Mg-site Sc complexed with the O vacancy in MgO (charge 0, spin 1/2, about C2v symmetry, nucleus: Mg with 5 O at 2.07 to 2.13 Å, 2.94 Å from the atom with the most spin, mean of 2 alike) was studied in HSE06 hybrid DFT (remark: the isotropic part lacks core polarization), where its ²⁵Mg principal hyperfine coupling constant of smallest magnitude equals 2.12 MHz, its ²⁵Mg A-tensor eigenvalue ranked second by absolute value equals 2.41 MHz and its ²⁵Mg HFC principal component Aii (largest in magnitude) equals 2.96 MHz.